We ran HSE06-D3(BJ)//r2SCAN+rVV10 on the reaction Hf(OtBu)4 → Hf(OtBu)3* + OtBu* (Hf(OtBu)4 = tetrakis(tert-butoxo)hafnium) on bare amorphous HfO2 (1.19 nm² cell) (remark: r2SCAN+rVV10 missed its lab check on barriers; crowded by its periodic images; one patch of a glass that a learned potential made) and found that its energy barrier with respect to the adsorbed state is 0.47 eV and its TS energy relative to separated reactants is -3.42 eV.
We ran optB88-vdW//r2SCAN+rVV10 on the reaction O-H* + Ni(dmap)2 → O-Ni(dmap)* + Hdmap (Ni(dmap)2 = bis(1-dimethylamino-2-propoxo)nickel) on SiOCH, modeled as methylated amorphous SiO2 with 2.8 Si-CH3 and 1.4 OH per nm² (1.45 nm² supercell) (remark: r2SCAN+rVV10 missed its lab check on barriers; a lower path may exist; a spin crossing wasn't calculated; its electronic state is in doubt; one patch of a glass that a learned potential made; the slab may have a lower form) and found that its energy barrier with respect to the adsorbed state is 0.80 eV and its TS energy relative to separated reactants is -0.76 eV.
When the reaction WF5* + H2 → WHF4* + HF on TiN(111) with a complete layer of O on the next layer's N sites and H on every third O, carrying the product of O-H* + WF6 → O-WF5* + HF (0.93 nm² supercell) is calculated with RPBE//r2SCAN+rVV10 (remark: not checked against measurements), the energy barrier with respect to the adsorbed state is 1.95 eV, the TS energy relative to separated reactants is 1.95 eV, the ΔE_rxn (separated reactants → adsorbed products) is 1.12 eV, the reaction energy between isolated reactants and isolated products is 1.13 eV and the E_des of the gaseous product is 0.01 eV.
We ran r2SCAN+rVV10 on the reaction O-H* + SiCl4 → O-SiCl3* + HCl on amorphous Al2O3 film surface with an areal OH density of 7.2/nm² (1.11 nm² supercell) (remark: this method missed its lab check on barriers; a lower path may exist; an adduct forms first, over the path's highest saddle; includes a surface proton's move; one patch of a glass that a learned potential made; other bonds change too; the slab has a lower form) and found that its energy barrier with respect to the adsorbed state is 0.20 eV.
We ran HSE06-D3(BJ)//r2SCAN+rVV10 on the reaction Cl* + PH2(tBu) → PH(tBu)* + HCl (PH2(tBu) = (tert-butyl)phosphine) on Si0.5Ge0.5(100)-(2×1) with the dangling bond of each dimer atom saturated by one Cl (1.22 nm² supercell) (remark: r2SCAN+rVV10 missed its lab check on barriers; a lower, reacted state exists; one random arrangement of the alloy) and found that its energy barrier with respect to the adsorbed state is 0.75 eV.
We ran RPBE//r2SCAN+rVV10 on the reaction C7H18NSi* + H2O → SiMe3(NEt2) + OH* at a full inhibitor layer of (diethylamino)trimethylsilane (bound by SiMe3(NEt2) → SiC7H18N* + ½ H2; 1.9 per nm²) on bare Ru(0001) (1.57 nm² cell) (remark: r2SCAN+rVV10 missed its lab check on layers' densities and losses; includes a rearrangement of the surface) and found that its energy barrier with respect to the adsorbed state is 0.96 eV.
When the reaction Ru(C5H5)(CO)2* + H2 → RuH(CO)2* + CpH on β-Si3N4(0001) with 6.0 OH and 6.0 NH per nm², carrying the product of O-H* + RuCpEt(CO)2 → O-Ru(C5H5)(CO)2* + C2H6 (1.50 nm² supercell) is calculated with r2SCAN+rVV10 (remark: not checked against measurements; a lower path may exist; the slab has a lower form), the energy barrier with respect to the adsorbed state is 1.92 eV and the TS energy relative to separated reactants is 1.84 eV.
When the reaction Mo(PhEt)2 → C16H19Mo* + H* (by C-H scission; Mo(PhEt)2 = bis(ethylbenzene)molybdenum) on Co(0001) (clean surface) (1.47 nm² supercell) is calculated with RPBE//r2SCAN+rVV10 (remark: r2SCAN+rVV10 missed its lab check on barriers; a higher saddle may lie on the way; a lower path may exist; the adsorbed molecule has a nearly broken bond), the energy barrier with respect to the adsorbed state is 0.31 eV.